DFT results

## tetragonal HfTiNi2Cu2In2 (I-4)
MACE-MPA-0 (machine-learned potential) results
incompressibility: 92 GPa

## monoclinic arsenic(V) chloride (AsCl5) (C2/m), at 2 GPa
PBEsol+D3(BJ)+SOC results
calculated smallest direct gap: 1.297 eV

## monoclinic SrVF6 (C2/m), on the lattice of SrMoF6
r²SCAN results
net magnetic moment μ: 0.1 μ_B/atom

## rhombohedral Cd3HgS2Se2 (R3m)
r²SCAN results
formation energy: -0.6 eV atom⁻¹

## orthorhombic CaAu2SiS4 (I222)
PET-MAD-S 1.6 (machine-learned potential) results
cell volume per atom: 23 Å^3/atom

## orthorhombic W2Ru5Al (Amm2), on the lattice of W2Ru5Co
GGA-PBEsol results
incompressibility: 356 GPa

## triclinic BaSrAu2O8 (P1)
r²SCAN results
remark: doubtful
hole effective mass (harmonic mean over directions): 2.361 m₀

## orthorhombic C6H4IN3 (Fdd2)
r2SCAN+D3(BJ) results
calculated bandgap energy: 3.2 eV